Calculations on a Ga atom (bonded to 4 O; 3.64 Å from the defect) at interstitial H (charge -1; as H on metal; nearest metals Zn at 1.6 Å, Zn at 1.7 Å, In at 2.3 Å, Ga at 3.3 Å and Zn at 3.5 Å) in amorphous InGaZnO4 of low density (5.53 g/cm³) with HSE06 on r²SCAN geometries (remark: such values missed their lab check; a learned potential made the glass; usually not the lowest form at this charge) yield a C_Q (e²qQ/h) of ⁷¹Ga of 15.2 MHz. Calculations on gaseous ReO2H⁺ (doublet, cation of: hydridodioxorhenium) with ωB97X-D3(BJ) yield a Re–O interatomic distance (central atom to ligand) of 1.650 Å, a Re–H interatomic distance of 1.651 Å, a θ_H-Re-O of 102 deg and a bond angle ∠(O–Re–O) of 110 deg. Calculations on gaseous S(NEtMe) (name: (ethylmethylamido)sulfur) with ωB97M-V//ωB97X-D3(BJ) (remark: not checked against measurements) yield an adiabatic IP of 7.56 eV. Calculations on one impact of a neutral 14.3 eV Xe atom on bare Pt(111) (incident at 45° from the normal, on a line that passes 1.37 Å from Pt at the top and 0.74 Å from Pt at the top, slab at 0 K, depths below the host's highest atom, negative above it) with r²SCAN molecular dynamics (remark: one trajectory, not a mean) yield a ΔE_pot(t = 83.8 fs) of 5.10 eV, a ΔE_pot(t = 91.5 fs) of 3.97 eV, a ΔE_pot(t = 147.8 fs) of 2.92 eV, a ΔE_pot(t = 202.4 fs) of 3.12 eV, a ΔE_pot(t = 238.6 fs) of 3.35 eV and a ΔE_pot(t = 293 fs) of 2.72 eV. Calculations on a Si atom (bonded to 1 O at 1.59 Å and 2 Si at 2.30 to 2.32 Å; 0.0 Å from the defect's centre; 1.0 Å into the Si from the interface) at a Si dangling bond (backed by two Si and one O) (charge +1; 1.0 Å into the Si from the interface) in a stack of SiO2/Si(001) (model 3) with DFT-HSE06 (remark: one small model of the interface) yield a q_IAO(Si) in the ground state of 0.89 e. With HISS, we obtain for the oxygen vacancy with 2 neighboring O replaced by 2 N near the interface between amorphous SiO2 and amorphous InGaZnO4 (model 2) (1.3 Å into the amorphous InGaZnO4 from interface 2) (remark: one site in one model; a metastable level in HSE06; a nearby site is lower; a lower state of another sort isn't counted; the defect moves or rebonds away from this site; includes a wider rearrangement of the stack; an unsure charge correction; the same calculation in HSE06 missed its lab check) a (+3/+2) charge transition level above the a-InGaZnO4 VBM of 2.08 eV. With DFT-PBEsol, we obtain for randomly distributed O interstitials in Mo (Im-3m) (12.0 per 100 lattice sites) a volumetric mass density of 10.0 g/cm³ and a volume dilatation referred to a perfect lattice of as many sites (uncertain by no less than 0.5 percentage points) of 6.4 %. Calculations on an O atom (bonded to H and C; donating an H bond to O) of intact adsorbed HCOOH on Ru(0001), with a quarter layer of O in hcp hollows (2×2) (coverage 0.99 per nm²) with PBEsol ΔSCF on r²SCAN+rVV10 geometries (remark: not checked against measurements) yield an O 1s BE shift (adsorbate-free surface WF added, ref. O bound to H and C in HCOOH gas) of -2.28 eV.